{"compound": "RuO2", "space_group": "P42/mnm", "system": "F at the O position, 1 in 16", "method": "TPSS", "density of states within about 0.4 eV of the Fermi level [states/eV per atom]": 0.620}
{"compound": "BaSn3O4", "space_group": "P-62c", "method": "MACE-MPA-0 (machine-learned potential)", "shear modulus (Hill average) [GPa]": 18.64, "Young's modulus (Hill average) [GPa]": 48.44, "elastic constant C11 [GPa]": 51.60, "elastic constant C12 [GPa]": 34.74, "elastic constant C13 [GPa]": 21.97, "elastic constant C33 [GPa]": 111.2}
{"compound": "cotunnite PbCl2", "space_group": "Pnma", "experiment": "band gap 4.88 eV (orthorhombic, 298 K)", "method": "HSE", "calculated smallest direct gap [eV]": 4.257}
{"compound": "MgSc6Sn", "space_group": "P-6m2", "method": "DFT-LDA", "density of states within about 0.4 eV of the Fermi level [states/eV per atom]": 1.469}